amorphous indium-gallium oxide (1:5 In:Ga), O atom (bonded to 1 In and 2 Ga; 2.45 Å from the defect) at an O vacancy (charge +2; the missing O was bonded to 1 In and 2 Ga; nearest metals Ga at 2.1 Å, Ga at 2.3 Å, In at 2.4 Å, Ga at 3.1 Å and Ga at 3.2 Å) | HSE06 on r²SCAN geometries (remark: such values missed their lab check; a learned potential made the glass; includes a lasting rearrangement of the glass) | ¹⁷O NMR quadrupolar coupling parameter C_Q: 6.43 MHz